Relaxed structures from a DFT study of the gas-phase ligand exchange Cu(P(CH3)3)(acac) + Al(CH3)3 → Cu(P(CH3)3)(CH3) + Al(acac)(CH3)2; acac: acetylacetonate

They can include metastable forms and fragments. Learned potentials proposed many of the starting structures.

The products' complex (1 Al, 11 C, 1 Cu, 25 H, 2 O and 1 P atoms, singlet), relaxed in ωB97X-D3(BJ):
41
pbc="F F F"
Cu 1.613 -0.132 0.741
C -1.58 -0.968 2.22
H -2.32 -0.173 2.394
H -0.605 -0.619 2.599
H -1.865 -1.878 2.763
C -1.424 -1.205 0.744
O -1.29 -0.145 0.032
C -1.372 -2.506 0.235
H -1.48 -3.338 0.929
C -0.995 -2.789 -1.09
C -0.708 -4.203 -1.507
H -1.129 -4.936 -0.807
H -1.088 -4.378 -2.523
H 0.387 -4.324 -1.527
O -0.822 -1.898 -1.989
C -0.29 2.769 0.914
H -0.579 2.652 -0.139
H -0.279 3.838 1.177
H -1.037 2.243 1.523
P 1.345 2.016 1.177
C 1.719 2.485 2.899
H 2.742 2.17 3.15
H 1.624 3.571 3.052
H 1.027 1.964 3.577
C 2.451 3.103 0.221
H 2.252 2.962 -0.851
H 3.495 2.819 0.415
H 2.305 4.161 0.486
Al -1.101 -0.091 -1.8
C -2.834 0.389 -2.573
H -3.648 -0.26 -2.204
H -2.832 0.31 -3.675
H -3.117 1.429 -2.331
C 0.507 0.895 -2.334
H 0.393 1.989 -2.232
H 0.72 0.706 -3.402
H 1.405 0.589 -1.772
C 2.031 -2.006 0.434
H 3.107 -2.214 0.578
H 1.481 -2.696 1.1
H 1.791 -2.298 -0.606

An intermediate (1 Al, 11 C, 1 Cu, 25 H, 2 O and 1 P atoms, singlet), relaxed in ωB97X-D3(BJ):
41
pbc="F F F"
Cu 0.539 -0.163 -0.984
C 2.169 -3.79 0.832
H 2.947 -3.701 1.607
H 1.483 -4.592 1.149
H 2.632 -4.054 -0.127
C 1.417 -2.48 0.704
O 1.449 -1.902 -0.396
C 0.732 -2.028 1.892
H 0.796 -2.689 2.758
C 0.043 -0.849 2.07
C -0.572 -0.519 3.405
H -1.646 -0.32 3.265
H -0.114 0.407 3.785
H -0.438 -1.322 4.142
O -0.153 0.052 1.145
C -2.749 0.113 -1.271
H -2.673 1.039 -0.684
H -3.651 0.144 -1.901
H -2.82 -0.727 -0.565
P -1.236 -0.082 -2.263
C -1.371 1.257 -3.491
H -1.268 2.226 -2.982
H -0.554 1.165 -4.22
H -2.336 1.224 -4.02
C -1.602 -1.564 -3.261
H -2.554 -1.465 -3.805
H -1.651 -2.44 -2.598
H -0.787 -1.73 -3.981
Al 0.69 1.694 0.865
C 2.13 1.323 -0.549
H 2.157 0.868 -1.566
H 2.346 2.386 -0.763
H 3.002 0.914 -0.013
C -0.705 2.961 0.269
H -1.059 2.784 -0.761
H -0.325 3.998 0.295
H -1.592 2.936 0.928
C 1.668 2.153 2.518
H 2.233 1.295 2.927
H 2.409 2.948 2.32
H 1.014 2.531 3.324

The products' complex (1 Al, 11 C, 1 Cu, 25 H, 2 O and 1 P atoms, singlet), relaxed in ωB97X-D3(BJ):
41
pbc="F F F"
Cu -1.341 -1.149 0.308
C 0.715 1.99 4.051
H 0.921 3.067 4.122
H -0.35 1.834 4.287
H 1.323 1.434 4.776
C 0.94 1.523 2.641
O 0.464 2.277 1.725
C 1.59 0.302 2.395
H 1.946 -0.275 3.247
C 1.64 -0.287 1.128
C 2.128 -1.697 0.96
H 2.793 -1.76 0.086
H 1.243 -2.326 0.766
H 2.64 -2.073 1.855
O 1.234 0.284 0.051
C 0.27 -0.944 -2.755
H 0.269 0.153 -2.696
H 1.196 -1.3 -2.282
H 0.245 -1.255 -3.81
P -1.164 -1.598 -1.846
C -1.094 -3.378 -2.237
H -0.203 -3.82 -1.767
H -1.981 -3.878 -1.822
H -1.053 -3.552 -3.323
C -2.574 -1.027 -2.847
H -2.664 0.064 -2.749
H -3.498 -1.482 -2.463
H -2.45 -1.292 -3.908
Al 0.585 2.003 -0.088
C -1.634 -0.882 2.212
H -0.884 -1.384 2.85
H -2.624 -1.258 2.53
H -1.609 0.194 2.472
C 2.006 3.123 -0.836
H 1.736 4.193 -0.83
H 2.226 2.858 -1.886
H 2.952 3.024 -0.275
C -1.203 2.048 -0.89
H -1.665 3.034 -0.701
H -1.885 1.292 -0.465
H -1.187 1.921 -1.986
